Ti2NbRh2Al5 [P4/mbm] by r2SCAN => Nb quadrupolar coupling magnitude 31.8 MHz, position of the highest-frequency peak in the niobium NQR spectrum 5.30 MHz, principal EFG component V<sub>zz</sub> at the Rh site -2.06 ×10²¹ V/m², (V<sub>xx</sub> − V<sub>yy</sub>)/V<sub>zz</sub> at the Rh site 0.58
LaRu<sub>2</sub>Sn<sub>2</sub> [I4/mmm, #139] by r2SCAN => Ru quadrupolar coupling magnitude 17.8 MHz, position of the highest-frequency peak in the ruthenium NQR spectrum 5.34 MHz, principal EFG component V<sub>zz</sub> at the Sn site 12.0 ×10²¹ V/m², (V<sub>xx</sub> − V<sub>yy</sub>)/V<sub>zz</sub> at the Sn site 0.00
Ti3Ni2Pd [P4/mmm] by r2SCAN => Pd quadrupolar coupling magnitude 15.5 MHz, position of the highest-frequency peak in the palladium NQR spectrum 4.64 MHz
CuSbF<sub>5</sub> [C2/c, #15] by r²SCAN+U+rVV10 => Sb quadrupolar coupling magnitude 404 MHz, position of the highest-frequency peak in the antimony NQR spectrum 121 MHz
MgZnBr4 [C2/m] by r²SCAN+rVV10 => Zn quadrupolar coupling magnitude 0.744 MHz, position of the highest-frequency peak in the zinc NQR spectrum 0.223 MHz
needle-like SrHfSe<sub>3</sub> [Pnma, #62] by r²SCAN+rVV10 => Hf quadrupolar coupling magnitude 385 MHz, position of the highest-frequency peak in the hafnium NQR spectrum 82.1 MHz
BiSc<sub>2</sub>TeO<sub>8</sub> [Cmmm, #65] by r2SCAN => Sc quadrupolar coupling magnitude 14.7 MHz, position of the highest-frequency peak in the scandium NQR spectrum 3.06 MHz, principal EFG component V<sub>zz</sub> at the Te site 3.09 ×10²¹ V/m², (V<sub>xx</sub> − V<sub>yy</sub>)/V<sub>zz</sub> at the Te site 0.72
CsLiSi<sub>2</sub>O<sub>5</sub> [P2<sub>1</sub>, #4] by r2SCAN => Li quadrupolar coupling magnitude 0.239 MHz, position of the highest-frequency peak in the lithium NQR spectrum 0.124 MHz
ZrTiS<sub>4</sub> [P-3m1, #164] by r²SCAN+rVV10 => Ti quadrupolar coupling magnitude 3.93 MHz, position of the highest-frequency peak in the titanium NQR spectrum 0.842 MHz
MnNiP [Pnma, #62] by r2SCAN => Ni quadrupolar coupling magnitude 6.95 MHz, position of the highest-frequency peak in the nickel NQR spectrum 3.49 MHz, principal EFG component V<sub>zz</sub> at the P site 1.53 ×10²¹ V/m², (V<sub>xx</sub> − V<sub>yy</sub>)/V<sub>zz</sub> at the P site 0.16
BaTiSe<sub>3</sub> [C222<sub>1</sub>, #20] by r²SCAN+rVV10 => Ti quadrupolar coupling magnitude 16.2 MHz, position of the highest-frequency peak in the titanium NQR spectrum 3.41 MHz
ScIr<sub>2</sub>Al<sub>2</sub> [P4/mbm, #127] by r2SCAN => Al quadrupolar coupling magnitude 4.54 MHz, position of the highest-frequency peak in the aluminum NQR spectrum 1.34 MHz